Calculations on Cs$_3$BAs$_2$ in C2/c, #15 with G0W0 with the Bethe-Salpeter equation (from r2SCAN) yield an energy of the lowest direct exciton by G0W0 and the Bethe-Salpeter equation of 2.45 eV and a calculated binding energy of the exciton that the optical gap counts of 0.60 eV.

Calculations on CdOHBr in R3m, #160 with G0W0 with the Wannier-Mott model (from r2SCAN) yield an energy of the lowest direct exciton by G0W0 and the Bethe-Salpeter equation of 3.64 eV.

With G0W0 with the Wannier-Mott model (from r2SCAN), we obtain for GaSi$_2$P in R3m, #160 an energy of the lowest direct exciton by G0W0 and the Bethe-Salpeter equation of 2.11 eV.